Simulation summary

[r²SCAN] Zn4Pd2La (P42/mnm, no. 136): density of states at the Fermi level = 0.36 per eV per atom